Calculated properties

Crystal; Symmetry; Case; Theory; Remark; Result
InRhCa; #62; r²SCAN geometry, b < a < c setting; DFT (r2SCAN); -; "ρ₀λ product along a (constant mean free path approximation) 17.4 ×10⁻¹⁶ Ω m²; ρλ along the b axis at constant λ 12.7 ×10⁻¹⁶ Ω m²; c-axis ρ₀λ figure of merit in the constant-mean-free-path approximation 16.1 ×10⁻¹⁶ Ω m²; ratio λ/⟨σ⟩ of mean free path to direction-averaged conductivity (constant λ) 15.2 ×10⁻¹⁶ Ω m²"
amorphous In-Ga-Zn oxide (In:Ga:Zn = 1:3:2); -; "Ga atom (bonded to 5 O; 3.93 Å from the defect) at an O vacancy holding two H (charge 0; as two H on metals; the missing O was bonded to 2 In, 1 Ga and 1 Zn; nearest metals In at 1.6 Å, Ga at 1.8 Å, Zn at 2.7 Å, In at 3.3 Å and Ga at 3.8 Å)"; DFT (r2SCAN); "not checked against measurements; a learned potential made the glass; the structure isn't a minimum in HSE06; includes a lasting rearrangement of the glass; with the core hole its sign may differ"; "initial-state Ga 1s core-level binding energy shift relative to the Ga average in the defect-free film -0.05 eV; Ga 1s BE shift (initial state only, same atom, defective minus pristine) 0.15 eV"
bare CoSi2(111), ending in a Si-Co-Si trilayer; -; "surface Si atom (bonded to 3 Co and 2 Si, and to Si of the adsorbate; level with the adsorbate-free surface's top heavy atom) beside intact adsorbed SiH2, coverage 0.91 per nm²"; PBEsol ΔSCF on r2SCAN+rVV10 geometries; its lab check passed, but had no case like this; "Si 2p3/2 core-level binding energy relative to E_F (calibrated against one experimental peak) 99.03 eV; ΔBE(Si 2p3/2) vs. the substrate peak -0.55 eV"
polar orthorhombic (Pca21) ZrO2 with Gd on 3.12% of the cation sites and Nb on 3.12% of the cation sites; -; stress-free, one quasi-random Zr30GdNbO64 cell; r2SCAN+rVV10; -; "effective CN of O 3.4; mean bond length of oxygen atoms 2.143 Å"
Ru(0001) (clean surface); -; "tetrakis(dimethylamido)titanium adsorbed on a full inhibitor layer of acetylacetone (enol) (bound by Hacac → C5H7O2* + ½ H2; 2.5 per nm²), lateral cell area: 1.57 nm²"; transition-state theory on r2SCAN+rVV10; "not checked against measurements; with estimated vibrations"; "Arrhenius activation energy for molecular desorption (250 °C) 0.81 eV; log10 of the prefactor of molecular desorption in s⁻¹ at 250 °C 18.8; 150 °C rate constant for desorption as the intact molecule, as log10(k/s⁻¹) 9.2; 250 °C rate constant for desorption as the intact molecule, as log10(k/s⁻¹) 11.1; 350 °C rate constant for desorption as the intact molecule, as log10(k/s⁻¹) 12.3"
Rh; Fm-3m; P trapped at a vacancy, P next to 12 Rh, including the vacancy's formation, P taken from P2 gas; DFT (r2SCAN); "not checked against measurements; it has a very soft mode at the vacancy, so its vibrations are rough"; E_sol (with ZPE) -1.30 eV
α-cristobalite SiO2(101) at a surface fluorine density of 4.9 nm⁻²; -; ligand transfer F* + AlCl3 → Cl* + AlFCl2, which hands Cl to a top Si atom (originally bonded to 3 O and 1 F), lateral cell area of 1.63 nm²; ωB97M-V//r2SCAN+rVV10 with a CCSD(T) cluster correction; not checked against measurements; "adsorption energy before reaction (negative if bound) -0.67 eV; E_rxn, isolated reactants to isolated products 0.30 eV; reaction energy before product desorption, relative to the separated reactants -0.48 eV; desorption energy (E_des) of the gas-phase product 0.77 eV"
zinc-blende-type GaN alloyed with Y at a cation fraction of 25%; -; fully relaxed, single Ga36Y12N48 SQS; r2SCAN+rVV10; the same calculation in HSE06 missed its lab check; computed E_gap (counting any defect levels) 2.1 eV
gas-phase reaction Ir(cod)Cp → Ir(cyclo[CH2CH2CHCHCH2CHCHCH])Cp + H; -; cod: 1,5-cyclooctadiene; a collision-limit estimate on ωB97M-V//PBE0-D3(BJ) with Lindemann falloff; not checked against measurements; log₁₀ k_ub (s⁻¹), upper bound at T = 300 °C and p(N2) = 100 Pa -17.6
monoclinic HfO2(001) surface, aminated to give 3.8 bridging NH2 and 3.8 bridging OH per nm², onto which 1.9 HCl per nm² have been adsorbed; -; lateral cell area of 1.05 nm²; r2SCAN+rVV10; "a rebuilt layer, which a real surface needn't reach; the starting surface has a lower form"; E_vac(modified) − E_vac(unmodified), each relative to the potential deep in the slab -0.61 eV
elementary step Ni(C2H5)Cl* + * → NiCl* + C2H5* on Ni(111); -; -; RPBE//rev-vdW-DF2; -; activation energy from the adsorbed reactant 0.55 eV
Si(100)-(2×1) passivated with one I per dimer atom (two per dimer); -; etch step (*Si)2(*SiI)SiI + HI(g) → (*Si)2SiI2 + *SiHI (HI breaking the Si-Si dimer bond), lateral cell area of 1.18 nm²; transition-state theory on r2SCAN+rVV10; "this method missed its lab check on barriers; a lower path may exist; includes the strain of a crowded layer"; "log10(rate/s⁻¹) per free site, from the gas at 1 Torr and 25 °C -35.0; log10(rate/s⁻¹) per free site, from the gas at 1 Torr and 250 °C -19.2; log10(rate/s⁻¹) per free site, from the gas at 1 Torr and 600 °C -10.8; log10 of the rate constant (s⁻¹) from the adsorbed state at 25 °C -28.7; log10 of the rate constant (s⁻¹) from the adsorbed state at 250 °C -11.6"
AlPd; #198; Pd on the Al site; PBEsol + dilute-defect thermodynamics with r2SCAN vibrations; not checked against measurements; "log10 c_eq (per lattice site) at 400 °C, stoichiometric composition -11.0; log10 c_eq (per lattice site) at 400 °C, Al-rich by 0.2 at.% -19.4; log10 c_eq (per lattice site) at 400 °C, Pd-rich by 0.2 at.% -2.7"
aqueous cleavage of the Si-Si bond of SiH2(OH)-SiH2CH3 (a cluster model of carbon-doped silicon) by HF2⁻; -; explicit solvation by 3 further H2O, 1 mol dm⁻³ etchant, by an associative mechanism; PBE0-D3(BJ)/SMD//B3LYP-D4; "this method missed its lab check; the change with temperature is unreliable"; log10 of the per-bond transition state theory rate in s⁻¹ at 80 °C in 1 M etchant -2.4
zinc-blende Si0.5Ge0.5; #216; interstitial H atom, atomically ordered alloy, net magnetization 0 μB/cell (q = +1), 1 μB/cell (q = 0), metastable structure at q = 0; DD-r2SCAN; "one charge is never the lowest (negative U); such values missed their lab check"; "photon energy of vertical emission on electron capture at charge +1, if radiative 0.27 eV; vertical photoionization energy for electron emission from charge state 0 0.40 eV; vertical PL energy, valence band hole captured by the defect at q = 0 0.70 eV; vertical absorption energy for exciting a valence band electron to the defect at charge +1 0.83 eV"
amorphous InGaO_x (In/Ga = 1/5); -; "O atom (neighbours Ga at 1.85 Å (which has 3 O), Ga at 1.93 Å (4 O), Ga at 2.04 Å (5 O); 2.67 Å from the defect) at an O vacancy (charge +1; the missing O was bonded to 3 Ga; nearest metals Ga at 1.7 Å, Ga at 1.8 Å, Ga at 2.3 Å, Ga at 2.7 Å and Ga at 3.4 Å)"; DFT (r2SCAN); "a learned potential made the glass; the structure isn't a minimum in HSE06; this form is never the stable one in HSE06"; "s-orbital spin population in the atom's PAW sphere 0.007 electrons; on-site p spin magnetisation within the PAW radius 0.080 electrons"
TiN(100) (clean surface); -; "reaction [C5H7O2]* + Ru(tmm)(CO)3 → [C5H7O2]Ru(tmm)(CO)2* + CO (Ru(tmm)(CO)3 = tricarbonyl(trimethylenemethane)ruthenium) at a full inhibitor layer of acetylacetone (enol) (bound by Hacac → C5H7O2* + ½ H2; 3.4 per nm²), less one molecule per cell,, supercell area 1.78 nm², p_gas = 10 Pa"; transition-state theory on r2SCAN+rVV10; "not checked against measurements; a structure isn't fully relaxed; from a constrained structure, not a true saddle; its electronic state is in doubt; the final products' energy is unknown; with estimated vibrations"; "log10 of net reaction events per site per second at 150 °C, disregarding competing reactions -25.8; log10 of net reaction events per site per second at 250 °C, disregarding competing reactions -21.4; log10 of net reaction events per site per second at 350 °C, disregarding competing reactions -18.3"
polar orthorhombic Hf0.5Zr0.5O2 (space group Pca2_1) with 3.12% of the cations replaced by In and 3.12% by Ta; -; σ = 0, Hf15Zr15InTaO64 SQS (one configuration), lowest path found for P reversal of 32 f.u., no constraint on the path; DFT-LDA; not checked against measurements; polarization reversal barrier 49.2 meV per formula unit
the reaction Al(Me-amd)(CH3)2* → Al(CH3)2* + Me-amd* on Al/Sc-terminated Al3Sc(111); -; Me-amd: N,N'-dimethylacetamidinate; harmonic transition-state theory on rev-vdW-DF2; this method missed its lab check on barriers; "log10 of the forward rate constant in s⁻¹ at 200 °C 8.5; log10 of the forward rate constant in s⁻¹ at 300 °C 9.1; log10 of the forward rate constant in s⁻¹ at 400 °C 9.6; log10 k_b (s⁻¹ per site, unit coverages) at 300 °C 5.9; base-10 logarithm of the reactive sticking coefficient at 300 °C -0.8"
beta-Ga2O3; #12; O interstitial adjacent to an O interstitial, lowest-energy configuration for each charge state; DD-r2SCAN; not checked against measurements; "Ω_rel at q = 0 16.7 Å^3; slope of the defect formation energy versus biaxial strain in the (001) plane (tensile positive) for charge state 0 -34 meV/%; formation energy change per unit tensile strain under [100] uniaxial stress, defect charge 0 62 meV/%"
hydroxylated monoclinic ZrO2(-111) with 4.5 bridging OH nm⁻²; -; "MoCl5 adsorbed on a full inhibitor layer of (dimethylamino)trimethylsilane (bound by SiMe3(NMe2) + H* → SiC3H9* + C2H7N; 3.0 per nm²), lateral cell area: 1.33 nm²"; r2SCAN+rVV10; not checked against measurements; molecular ΔE_ads (negative for binding) -0.42 eV
bare Cu(111); -; ordered monolayer of the phosphonic acid C4H11O3P (R-PO(OH)2 → RPO3H* + ½ H2, R = butyl), 3.64 molecules per nm², 1 per cell; optB88-vdW on rev-vdW-DF2 geometries; "not checked against measurements; noisy by about 0.05 eV"; bare-surface work function Φ_0 5.08 eV
non-crystalline In–Ga–Zn oxide with [In]:[Ga]:[Zn] = 3:1:2; -; "In atom (neighbours O at 2.03, 2.24, 2.25 and 2.28 Å; H at 1.74 Å; nearest metal Zn at 2.99 Å; 1.74 Å from the defect) at interstitial H (charge -1; as H on metal; nearest metals In at 1.7 Å, Zn at 2.4 Å, Zn at 2.4 Å, Zn at 2.5 Å and In at 2.8 Å)"; r2SCAN ΔSCF; "not checked against measurements; a learned potential made the glass; usually not the lowest form at this charge; without the cell's charged background, about 0.2 eV higher per unit of positive charge"; E_B(In 3d) − ⟨E_B(In 3d, defect-free film)⟩ 0.11 eV
solid Ta(C19H33N3)(NMe2)3 (C19H33N3 has SMILES C1CCC(N=C([N-]C2CCCCC2)[N-]C2CCCCC2)CC1); -; molecular crystal, sp. gr. P-1, Z(primitive) = 2; rev-vdW-DF2; "this method missed its lab check on differences between like compounds; this functional's sublimation energies depend on the pseudopotentials"; "electronic sublimation energy (no vibrational corrections) 166.0 kJ mol⁻¹; heat of sublimation at 298 K (approximated as static energy − 2RT) 161.1 kJ mol⁻¹; negative of the intermolecular lattice energy 179.8 kJ mol⁻¹; negative of the monomer deformation energy in the crystal (−E_def) -13.8 kJ mol⁻¹"
gaseous TaF5(PH3); -; name: pentafluoro(phosphine)tantalum; ωB97M-V//ωB97X-D3(BJ); -; "Ta 5d AO contribution to the excess-electron MO (optimized anion) 61 %; F 2p AO contribution to the excess-electron MO (optimized anion) 17 %; H 1s AO contribution to the excess-electron MO (optimized anion) 8 %; proportion of the added electron's orbital lying outside the occupied shells of the free atoms at the optimized anion geometry 10 %; root-mean-square (RMS) radius of the orbital occupied by the extra electron in the geometry-optimized anion 1.7 Å"
Si dangling bond (Si_3≡Si•) with added O near the HfO2/Si(001) interface; -; at a depth of 0.6 Å in Si, measured from interface 1 between its upper (001) face and HfO2; HISS; "one site in one model; the site was built around H, so may be tight; a lower structure may be missing; the passivant also bonds to other atoms; not checked against measurements"; "binding energy with respect to atomic O (positive = exothermic binding), q = -1 → -1 6.45 eV; E_b vs. free O atom (E_F at Si midgap, positive if bound) 5.96 eV; E_bind (isolated O atom reference, E_F = E_CBM(Si), > 0 if bound) 6.45 eV"
gaseous acnac; -; name: the neutral radical of the 4-methylamino-3-penten-2-onato ligand; PBE0-D3(BJ)//ωB97X-D3(BJ); not checked against measurements; "vertical ionisation energy (VIE) 8.70 eV; adiabatic ionisation potential (AIP) for forming the rearranged cation 5.96 eV; E(neutral) − E(anion) with both at the neutral equilibrium geometry 1.80 eV; first VDE of the corresponding monoanion 2.49 eV"
H2O* + Cl* -> HCl* + OH* step on the Si-terminated NbSi2(10-12) slab; -; -; r2SCAN+rVV10//rev-vdW-DF2; not checked against measurements; reaction energy with each species adsorbed separately 0.49 eV
O vacancy in the vicinity of the a-InGa3Zn2O8/a-Al2O3 interface; -; site in the amorphous InGa3Zn2O8 film, 4.0 Å off interface 1, bonds to 2 gallium and 1 indium; hybrid DFT (HSE06); one site in one model; "net magnetic moment (spin only) in charge state 0 0.00 Bohr magnetons; shortest Ga-Ga distance across the vacancy in charge state 0 2.61 Å"
polar orthorhombic (Pca21) Hf0.5Zr0.5O2 with Ca on 6.25% of the cation sites and compensating vacancies on 3.12% of the O sites; -; (111) film at 0% biaxial strain, one quasi-random Hf15Zr15Ca2O62 cell, single domain, axis 1 the long one and 3 along the polarization as counted from fluorite; DFT (PBEsol); not checked against measurements; d33,f along the film normal -1.62 pm/V
the gas-phase reaction CoCp(CO) + Si(OH)(NH2)3 → CoH(OSi(NH2)3)Cp(CO); -; "second reactant: a molecular model of a silanol on nitride; surface modeled: silicon nitride"; transition-state theory with Eckart tunneling on ωB97M-V//ωB97X-D3(BJ); "not checked against measurements; needs a change of spin, so may be far slower"; "common logarithm of the limiting high-pressure second-order rate constant in cm³/(molecule·s) at 100 °C via the singlet pathway -30.3; common logarithm of the limiting high-pressure second-order rate constant in cm³/(molecule·s) at 200 °C via the singlet pathway -27.5; common logarithm of the limiting high-pressure second-order rate constant in cm³/(molecule·s) at 300 °C via the singlet pathway -25.7; common logarithm of the limiting high-pressure second-order rate constant in cm³/(molecule·s) at 400 °C via the singlet pathway -24.3"
interstitial H near the interface of GeO2 on Ge(001); -; 2.4 Å into the amorphous GeO2 from interface 1, bonded to 1 O at charge +1, bonded to 1 O at charge -1, Fermi level at the VBM of Ge, against H2 molecules; HISS; "one site in one model; its depth differs with its charge; not checked against measurements"; formation energy of the defect with charge q = +1 -0.29 eV